Simulation summary

Formula	Case	Theory	Remark	Result
Si–Ge bond oxidation in Si(GeH3)3-GeH3 (SiGe model cluster) by aqueous HO2⁻	1 M etchant, +3 explicit H2O, multi-step oxidation	r2SCAN-D4/SMD//B3LYP-D4	this method missed its lab check	Gibbs free energy of the reactant complex relative to the separated reactants at 25 °C 18.5 kJ mol⁻¹; Gibbs free energy of the first transition state (Si-O bond formation) relative to the separated reactants at 25 °C 41.7 kJ mol⁻¹; ΔG of the adduct intermediate with respect to the separate reactants at 25 °C 23.4 kJ mol⁻¹; TS2 free energy at 25 °C referenced to infinitely separated reactants (Ge-O bond making, Si-Ge and O-O bond breaking) 27.4 kJ mol⁻¹; G(product complex) − G(separated reactants) at 25 °C -392.6 kJ mol⁻¹
HF-induced Si–N bond scission at the Si(NH2)2-NH unit of the silicon nitride model ring Si(NH2)2NH(SiH2NH) in water	3 extra explicit H2O, [etchant] = 1 M, associative pathway	ωB97M-V/C-PCM//B3LYP-D4	this method missed its lab check	Gibbs free energy of the reactant complex relative to the separated reactants at 25 °C 20.3 kJ mol⁻¹; Gibbs free energy of the first transition state (Si-F bond formation) relative to the separated reactants at 25 °C 21.0 kJ mol⁻¹; Gibbs free energy at 25 °C of adduct intermediate Int1 referenced to the infinitely separated reactants -35.9 kJ mol⁻¹; ΔG of TS2 vs. separated reactants (H transfer, 25 °C) -20.0 kJ mol⁻¹; free energy of intermediate 2 (an adduct) with respect to the isolated reactants at 25 °C -22.8 kJ mol⁻¹; TS3 free energy vs. free reactants (H transfer with Si-N bond rupture, 25 °C) -22.8 kJ mol⁻¹
the aqueous cleavage of the Si-O bond of Si(CH=CH2)(OH)2-OSiH3 (a cluster model of a low-k film or a silane's monolayer) by F⁻	3 further explicit waters, etchant at 1 mol/L, associative path	ωB97M-V/SMD//B3LYP-D4	this method missed its lab check	Gibbs free energy of the reactant complex relative to the separated reactants at 25 °C 16.1 kJ mol⁻¹; Gibbs free energy of the first transition state (Si-F bond formation) relative to the separated reactants at 25 °C 38.7 kJ mol⁻¹; ΔG of the adduct intermediate with respect to the separate reactants at 25 °C 33.7 kJ mol⁻¹; Gibbs free energy of TS2 (Si–O bond cleavage) relative to the separated reactants at 25 °C 59.9 kJ mol⁻¹; G(product complex) − G(separated reactants) at 25 °C 31.9 kJ mol⁻¹
attack by H2O2, with retention of its O–O bond, that ruptures the Ge–O bond of a Ge(OGeH3)(OH)2-OGeH3 cluster representing GeO2 in aqueous medium	3 extra explicit H2O, [etchant] = 1 M, associative pathway	ωB97M-V/SMD//B3LYP-D4	this method missed its lab check	Gibbs free energy of the reactant complex relative to the separated reactants at 25 °C 16.5 kJ mol⁻¹; G(TS1) − ΣG(isolated reactants) at 25 °C (Ge–O bond formation and 3 H transfers) 76.1 kJ mol⁻¹; Gibbs free energy at 25 °C of adduct intermediate Int1 referenced to the infinitely separated reactants 38.5 kJ mol⁻¹; free energy of intermediate 2 (an adduct) with respect to the isolated reactants at 25 °C 38.5 kJ mol⁻¹; Gibbs free energy of TS2 (Ge–O bond cleavage) relative to the separated reactants at 25 °C 47.0 kJ mol⁻¹; G(product complex) − G(separated reactants) at 25 °C 42.8 kJ mol⁻¹
the aqueous cleavage of the Si-N bond of Si(NH2)3-NH2 (a cluster model of silicon nitride) by HF with H3O⁺	3 further explicit waters, etchant at 1 mol/L, its parts already together, associative path	r2SCAN-D4/SMD//B3LYP-D4	this method missed its lab check	Gibbs free energy of the reactant complex relative to the separated reactants at 25 °C -49.2 kJ mol⁻¹; Gibbs free energy of the first transition state (Si-O bond formation) relative to the separated reactants at 25 °C -37.7 kJ mol⁻¹; Gibbs free energy at 25 °C of adduct intermediate Int1 referenced to the infinitely separated reactants -83.6 kJ mol⁻¹; ΔG of TS2 vs. separated reactants (H transfer, 25 °C) -75.1 kJ mol⁻¹; free energy of intermediate 2 (an adduct) with respect to the isolated reactants at 25 °C -108.6 kJ mol⁻¹; G(TS3, 2 H transfers) − ΣG(isolated reactants) at 25 °C -102.3 kJ mol⁻¹
splitting of Si(OSiH3)(SiH3)2-SiH3 (a cluster standing in for silicon buried under its native oxide film) at its Si-Si bond by OH⁻ dissolved in water	3 extra explicit H2O, [etchant] = 1 M, associative pathway	PBE0-D3(BJ)/SMD//B3LYP-D4	this method missed its lab check	Gibbs free energy of the reactant complex relative to the separated reactants at 25 °C 35.6 kJ mol⁻¹; Gibbs free energy at 25 °C of adduct intermediate Int1 referenced to the infinitely separated reactants 23.5 kJ mol⁻¹; G(TS2) − G(separated reactants) for the Si–Si bond-breaking step at 25 °C 40.5 kJ mol⁻¹; ΔG(separated reactants → Int2) at 25 °C, with the bond cleaved and a new substituent on the central atom 17.7 kJ mol⁻¹; G(product complex) − G(separated reactants) at 25 °C -82.2 kJ mol⁻¹
Ti-O bond breaking by OH⁻(aq) in TiO2 modeled as a Ti(OH)2F-OTi(OH)3 cluster	reactants plus 3 explicit H2O, etchant conc. 1 M, hydrolysis route	ωB97M-V/SMD//B3LYP-D4	this method missed its lab check; includes the metal's uptake of water; the metal may hold too few waters; forms with a further bridge, which can be much lower, were left out	Gibbs free energy of the reactant complex relative to the separated reactants at 25 °C -52.9 kJ mol⁻¹; relative Gibbs free energy of the Ti–O cleavage TS at 25 °C (separated reactants = 0) -11.9 kJ mol⁻¹; G(product complex) − G(separated reactants) at 25 °C -23.2 kJ mol⁻¹
HF2⁻ attack on SiCl3-Cl in water leading to Si–Cl cleavage	3 extra explicit H2O, [etchant] = 1 M, associative pathway	r2SCAN-D4/SMD//B3LYP-D4	this method missed its lab check	Gibbs free energy of the reactant complex relative to the separated reactants at 25 °C 33.6 kJ mol⁻¹; Gibbs free energy of the first transition state (Si-F bond formation) relative to the separated reactants at 25 °C 45.3 kJ mol⁻¹; ΔG of the adduct intermediate with respect to the separate reactants at 25 °C -24.5 kJ mol⁻¹; Gibbs free energy of TS2 (Si–Cl bond cleavage) relative to the separated reactants at 25 °C -11.0 kJ mol⁻¹; G(product complex) − G(separated reactants) at 25 °C -87.2 kJ mol⁻¹